First-principles data

We ran optB88-vdW//r2SCAN+rVV10 on MoCl5 adsorbed on a full inhibitor layer of benzenethiol (bound by PhSH → C6H5S* + ½ H2; 2.8 per nm²) on pristine TiN(100) (simulation cell cross-section 1.78 nm²) (remark: not checked against measurements) and found that its molecular adsorption energy (negative if bound) is -2.78 eV.
We ran r2SCAN+rVV10 on the reaction Ru(dmbd)(CO)3 → Ru(dmbd)(CO)2* + CO (Ru(dmbd)(CO)3 = tricarbonyl(2,3-dimethylbutadiene)ruthenium) on OH/H-terminated Si(100)-(2×1) (one of each per dimer, all OH on the same side of the dimer row) (simulation cell cross-section 1.18 nm²) (remark: not checked against measurements) and found that its reaction energy before product desorption, relative to the separated reactants is 0.79 eV, its ΔE_rxn (separated reactants → separated products) is 0.91 eV and its energy of desorption of the volatile product is 0.12 eV.
We ran transition-state theory on r2SCAN+rVV10 on the reaction C6H15OSi* + H2 → C6H16OSi + H* at a full inhibitor layer of butyl(dimethylamino)dimethylsilane (bound by SiMe2(nBu)(NMe2) + H* → SiC6H15* + C2H7N; 2.7 per nm²) on amorphous Al2O3 with 7.2 OH per 100 Å² of surface (A = 1.11 nm², P = 10 Pa) (remark: this method missed its lab check on layers' densities and losses; one patch of a glass that a learned potential made; the slab has a lower form) and found that its Arrhenius activation energy referenced to the adsorbed state at 250 °C is 1.86 eV, its log10 of the prefactor of the reaction from the adsorbed state in s⁻¹ at 250 °C is 11.6, its common logarithm of the forward reaction rate coefficient (per second, from the adsorbed state) at 250 °C is -6.3, its decadic logarithm of the reverse reaction rate constant, k in s⁻¹, at 250 °C is 13.0 and its log10 of the reactive sticking coefficient at 250 °C is -20.6.
We ran r2SCAN+rVV10 on H2 adsorbed on hydroxylated monoclinic ZrO2(-111) (4.5 bridging OH per nm²) bearing the product of O-H* + MoOF4 → O-MoOF3* + HF (simulation cell cross-section 1.33 nm²) (remark: includes a rearrangement of the surface) and found that its shortest H–Zr distance between the molecule and the surface (H in the molecule, Zr in the surface) is 2.50 angstrom and its net Bader charge of the adsorbed molecule is 0.01 e.
When the reaction MoF6 → MoF5* + F* at a full inhibitor layer of butanethiol (bound by BuSH → C4H9S* + ½ H2; 5.9 per nm²) on clean Mo(110) surface (simulation cell cross-section 1.54 nm²) is calculated with optB88-vdW//r2SCAN+rVV10 (remark: not checked against measurements; the inhibitors move aside, over an unknown barrier), the reaction energy before product desorption, relative to the separated reactants is -0.84 eV.
We ran r2SCAN+rVV10 on the reaction [C7H5O2]* + Hf(NMe2)4 → NMe2* + [C7H5O2]Hf(NMe2)3 (Hf(NMe2)4 = tetrakis(dimethylamido)hafnium) at a full inhibitor layer of benzoic acid (bound by PhCOOH + NH2* → C7H5O2* + NH3; 4.3 per nm²) on a-Si3N4 with 4.3 NH2/nm² and 4.3 NH/nm² (simulation cell cross-section 1.16 nm²) (remark: not checked against measurements; from a constrained structure, not a true saddle; its edge-sharing tetrahedra may be unusually reactive; one patch of a glass that a learned potential made; the slab has a lower form) and found that its transition-state energy relative to the separated reactants is 8.86 eV and its activation barrier from the adsorbed state is 9.62 eV.
When the reaction Ru(tmm)(CO)3 → C7H5O3Ru* + H* (by C-H scission; Ru(tmm)(CO)3 = tricarbonyl(trimethylenemethane)ruthenium) at a full inhibitor layer of pyridine (bound by pyridine → C5H4N* + ½ H2; 4.2 per nm²) on bare Pt(111) (1.67 nm² cell) is calculated with optB88-vdW//r2SCAN+rVV10 (remark: not checked against measurements; the inhibitors move aside, over an unknown barrier), the transition-state energy relative to the separated reactants is 1.46 eV, the activation barrier from the adsorbed state is 2.08 eV, the ETS(inhibited) − ETS(uninhibited), each at its best site is 3.67 eV and the reaction energy before product desorption, relative to the separated reactants is 0.89 eV.
We ran r2SCAN+rVV10 on the reaction [C4H9O3P]H* + Hf(NMe2)4 → [C4H9O3P]Hf(NMe2)3* + HNMe2 (Hf(NMe2)4 = tetrakis(dimethylamido)hafnium) at a full inhibitor layer of butylphosphonic acid (bound by BuPO3H2 + OH* → PC4H10O3* + H2O; 1.4 per nm²) on amorphous WO3 surface bearing 4.1 OH groups per square nanometer, a model of the native oxide on W metal (simulation cell cross-section 1.46 nm²) (remark: not checked against measurements; may be too low, as electrons probably enter the slab's coarsely sampled conduction band; one patch of a glass that a learned potential made) and found that its reaction energy before product desorption, relative to the separated reactants is -2.22 eV and its ΔE_rxn (separated reactants → separated products) is -1.49 eV.
We ran r2SCAN+rVV10 on the reaction [C2H3O2]* + CoCp(CO)2 → [C2H3O2]Co(C5H5)(CO)* + CO (CoCp(CO)2 = dicarbonyl(cyclopentadienyl)cobalt) at a full inhibitor layer of acetic acid (bound by AcOH → C2H3O2* + ½ H2; 7.6 per nm²) on clean Ru(0001) surface (simulation cell cross-section 1.57 nm²) (remark: its electronic state is in doubt) and found that its TS bond length of the reacting Co–O pair is 1.96 angstrom and its TS bond length of the reacting Co–C pair is 2.31 angstrom.
When the reaction [C3H2N2]H* + MoCl5 → [C3H2N2]MoCl4* + HCl at a full inhibitor layer of imidazole (bound by imidazole → C3H3N2* + ½ H2; 6.1 per nm²) on clean W(110) surface (simulation cell cross-section 1.48 nm²) is calculated with rev-vdW-DF2//r2SCAN+rVV10 (remark: not checked against measurements; from a constrained structure, not a true saddle), the transition-state energy relative to the separated reactants is -0.48 eV.
We ran transition-state theory on rev-vdW-DF2//r2SCAN+rVV10 on the reaction [C8H17O3P]H* + Hf(NMe2)4 → [C8H17O3P]Hf(NMe2)3* + HNMe2 (Hf(NMe2)4 = tetrakis(dimethylamido)hafnium) at a full inhibitor layer of octylphosphonic acid (bound by OctPO3H2 + OH* → PC8H18O3* + H2O; 4.1 per nm²) on amorphous SiO2 with 4.1 OH per 100 Å² of surface (A = 1.45 nm², P = 10 Pa) (remark: not checked against measurements; one patch of a glass that a learned potential made; the slab has a lower form; with estimated vibrations) and found that its Arrhenius activation energy referenced to the adsorbed state at 250 °C is 2.18 eV, its common logarithm of the forward reaction rate coefficient (per second, from the adsorbed state) at 250 °C is -11.1 and its log10 of the reactive sticking coefficient at 250 °C is -24.9.
We ran transition-state theory on r2SCAN+rVV10 on HfCl4 adsorbed on a full inhibitor layer of aniline (bound by aniline → aniline*; 3.3 per nm²), less one molecule per cell, on a-HfO2 with 6.7 F/nm² (A = 1.19 nm², P = 10 Pa) (remark: not checked against measurements; it binds more strongly between the inhibitors; one patch of a glass that a learned potential made; the slab has a lower form; with estimated vibrations) and found that its log10 of the equilibrium fractional coverage by the intact molecule at 250 °C, ignoring reactions is -1.2.
We ran transition-state theory on HSE06-D3(BJ)//r2SCAN+rVV10 on MoO2Cl2 adsorbed on a full inhibitor layer of ethanol (bound by EtOH + OH* → C2H5O* + H2O; 3.4 per nm²) on a-MoO3 with 4.1 OH/nm² (Mo native oxide model) (A = 1.46 nm², P = 10 Pa) (remark: not checked against measurements; one patch of a glass that a learned potential made; with estimated vibrations) and found that its log10 of the equilibrium fractional coverage by the intact molecule at 400 °C, ignoring reactions is -7.9.
We ran r2SCAN+rVV10 on the reaction Mo(PhEt)2 → C16H19Mo* + H* (by C-H scission; Mo(PhEt)2 = bis(ethylbenzene)molybdenum) on clean (001) surface of C54-type TiSi2 (simulation cell cross-section 1.57 nm²) (remark: this method missed its lab check on barriers; a higher saddle may lie on the way; crowded by its periodic images; the adsorbed molecule has a nearly broken bond; the slab has a lower form) and found that its activation barrier from the adsorbed state is 0.42 eV.
We ran HSE06-D3(BJ)//r2SCAN+rVV10 on the reaction [C6H5N]H* + Hf(NMe2)4 → [C6H5N]Hf(NMe2)3* + HNMe2 (Hf(NMe2)4 = tetrakis(dimethylamido)hafnium) at a full inhibitor layer of aniline (bound by aniline + OH* → C6H6N* + H2O; 3.3 per nm²), less one molecule per cell, on hydroxyl-covered hexagonal La2O3(0001) (OH coverage 10.0 nm⁻²) (simulation cell cross-section 1.20 nm²) (remark: not checked against measurements; the slab has a lower form; the surface has many forms, and lower ones may exist) and found that its transition-state energy relative to the separated reactants is 0.32 eV, its activation barrier from the adsorbed state is 1.35 eV, its reaction energy before product desorption, relative to the separated reactants is -0.12 eV and its ΔE_rxn (separated reactants → separated products) is -0.19 eV.
We ran transition-state theory on r2SCAN+rVV10 on tricarbonyl(trimethylenemethane)ruthenium adsorbed on adsorbate-free (111) surface of CoSi2 whose outermost trilayer is Si-Co-Si (simulation cell cross-section 1.10 nm²) (remark: not checked against measurements; a lower, reacted state exists; includes a rearrangement of the surface; the adsorbed molecule has a nearly broken bond) and found that its activation energy of non-dissociative desorption at 250 °C (Arrhenius) is 3.10 eV, its log10 of the frequency factor for molecular desorption in s⁻¹ at 250 °C is 20.3, its log10 of the first-order rate constant for molecular desorption in s⁻¹ at 150 °C is -16.5, its log10 of the first-order rate constant for molecular desorption in s⁻¹ at 250 °C is -9.5, its log10 of the first-order rate constant for molecular desorption in s⁻¹ at 350 °C is -4.7 and its log10 of the first-order rate constant for molecular desorption in s⁻¹ at 450 °C is -1.3.
When the reaction Ru(dmpd)2 → C14H21Ru* + H* (by C-H scission; Ru(dmpd)2 = bis(2,4-dimethylpentadienyl)ruthenium) at a full inhibitor layer of butanethiol (bound by BuSH → C4H9S* + ½ H2; 6.1 per nm²), less one molecule per cell, on clean Cu(111) surface (simulation cell cross-section 1.48 nm²) is calculated with optB88-vdW//r2SCAN+rVV10 (remark: not checked against measurements; a product has no bond to the surface, and might desorb; a surface atom is drawn up, over an unknown barrier), the reaction energy before product desorption, relative to the separated reactants is 1.24 eV.
When the reaction Ge-H* + Hf(NEtMe)4 → Ge-Hf(NEtMe)3* + HNEtMe (Hf(NEtMe)4 = tetrakis(ethylmethylamido)hafnium) on dimerized (100) face of Si0.5Ge0.5 (2×1 reconstruction, every dimer atom singly H-terminated) (simulation cell cross-section 1.22 nm²) is calculated with HSE06-D3(BJ)//r2SCAN+rVV10 (remark: r2SCAN+rVV10 missed its lab check on barriers; crowded by its periodic images; one random arrangement of the alloy), the activation barrier from the adsorbed state is 0.34 eV and the transition-state energy relative to the separated reactants is -0.68 eV.
We ran transition-state theory on r2SCAN+rVV10 on the reaction MoO(OH)(acac)2* + H2 → MoHO(OH)(acac)* + Hacac on AlN(0001), with NH2 on three in four of the top Al atoms and NH3 on the rest, carrying the product of N-H* + MoO2(acac)2 → N-MoO(OH)(acac)2* (A = 1.00 nm², P = 10 Pa) (remark: not checked against measurements; an unconfirmed saddle; the polar slab has an unscreened field; the precursor's own reaction is doubtful; the saddle covers only part of the step; with estimated vibrations) and found that its decadic logarithm of the reverse reaction rate constant, k in s⁻¹, at 250 °C is 4.9 and its log10 of the reactive sticking coefficient at 250 °C is -11.0.